At the GGA-PBEsol level, a sheet of ReMoS2Se2 shows a mean nearest-neighbour (NN) spacing of 2.418 Å, a thickness d from the bottommost to the topmost atom of 3.268 Å, a cell parameter a of 3.138 Å, a unit-cell edge length b of 5.625 Å and an average of the 6 shortest interatomic distances from the Re site of 2.466 Å.
According to rev-vdW-DF2, Sn2SSe (Amm2) (-3% biaxial strain in the (001) plane, other dimensions held) has a mean nearest-neighbour (NN) spacing of 2.692 Å, a shortest Sn nearest-neighbour distance of 2.627 Å and a maximum distance from Sn to its first-shell neighbors of 2.897 Å.
According to GGA-PBEsol, alpha-cristobalite SiO2 (No. 92) ([110], [001] shear strain component = +3.38%) has a mean nearest-neighbour (NN) spacing of 1.619 Å, a shortest Si nearest-neighbour distance of 1.616 Å and a maximum distance from Si to its first-shell neighbors of 1.625 Å.
According to GGA-PBE, La2O2Te (I4/mmm) (on the lattice of Gd2O2Te) has a mean nearest-neighbour (NN) spacing of 2.553 Å and an average of the 4 shortest interatomic distances from the La site of 2.335 Å.
At the GGA-PBE level, GeSiCSn (No. 160) (-3% biaxial strain parallel to (0001), zero out-of-plane strain) shows a mean nearest-neighbour (NN) spacing of 2.082 Å, a shortest Si nearest-neighbour distance of 1.890 Å and a maximum distance from Si to its first-shell neighbors of 1.890 Å.
At the r²SCAN level, scandium niobium silicide (ScNbSi) (No. 69) ([001], [010] shear strain component = +1.5%) shows a mean nearest-neighbour (NN) spacing of 2.682 Å, a shortest Nb nearest-neighbour distance of 2.697 Å and a maximum distance from Nb to its first-shell neighbors of 3.547 Å.
At the GGA-PBEsol level, Ir2Pd3 intermetallic (No. 71) ([001], [100] shear strain component = +1.2%) shows a mean nearest-neighbour (NN) spacing of 2.678 Å, a shortest Ir nearest-neighbour distance of 2.636 Å and a maximum distance from Ir to its first-shell neighbors of 2.755 Å.
At the PBE+D3(BJ) level, iridium platinum oxide (IrPtO4) (No. 164) (+1.6% biaxial strain parallel to (0001), zero out-of-plane strain) shows a mean nearest-neighbour (NN) spacing of 2.048 Å, a shortest O nearest-neighbour distance of 2.038 Å and a maximum distance from O to its first-shell neighbors of 2.057 Å.
At the rev-vdW-DF2 level, Ge2Sc2Se5 (No. 164) (lattice parameters set to Ge2Ga2Se5 values) shows a mean nearest-neighbour (NN) spacing of 2.687 Å and an average of the 6 shortest interatomic distances from the Sc site of 2.709 Å.
According to GGA-PBE, lithium iron oxide (LiFeO2) (No. 186) (+1.5% biaxial strain parallel to (0001), zero out-of-plane strain) (remark: not the ground state) has a mean nearest-neighbour (NN) spacing of 2.079 Å, a shortest Fe nearest-neighbour distance of 2.061 Å and a maximum distance from Fe to its first-shell neighbors of 2.077 Å.
According to GGA-PBEsol, tantalum niobium carbide (Ta5NbC6) (No. 47) (+1.5% biaxial strain parallel to (001), zero out-of-plane strain) has a mean nearest-neighbour (NN) spacing of 2.233 Å, a shortest Ta nearest-neighbour distance of 2.227 Å and a maximum distance from Ta to its first-shell neighbors of 2.255 Å.
At the GGA-PBEsol level, CSi3 (No. 156) ([0001], [1-100] shear strain component = +1.8%) shows a mean nearest-neighbour (NN) spacing of 2.019 Å, a shortest C nearest-neighbour distance of 1.914 Å and a maximum distance from C to its first-shell neighbors of 2.016 Å.
According to GGA-PBE, NbMoV2O8 (Pmmm) (+1.6% biaxial strain in the (001) plane, other dimensions held) has a mean nearest-neighbour (NN) spacing of 1.997 Å, a shortest Nb nearest-neighbour distance of 1.987 Å and a maximum distance from Nb to its first-shell neighbors of 2.008 Å.
At the r²SCAN level, LiAuSn2 intermetallic (No. 164) (-1.5% strain along [0001], no Poisson relaxation) shows a mean nearest-neighbour (NN) spacing of 2.736 Å, a shortest Li nearest-neighbour distance of 2.681 Å and a maximum distance from Li to its first-shell neighbors of 2.943 Å.
At the PBE+D3(BJ) level, ZrSnS3Se (No. 156) (-3.6% biaxial strain parallel to (0001), zero out-of-plane strain) shows a mean nearest-neighbour (NN) spacing of 2.558 Å, a shortest Sn nearest-neighbour distance of 2.547 Å and a maximum distance from Sn to its first-shell neighbors of 2.548 Å.
At the rev-vdW-DF2 level, InGaNBi (P3m1) (+1.12% shear strain between [11-20] and [1-100]) shows a mean nearest-neighbour (NN) spacing of 2.247 Å, a shortest Ga nearest-neighbour distance of 1.928 Å and a maximum distance from Ga to its first-shell neighbors of 1.928 Å.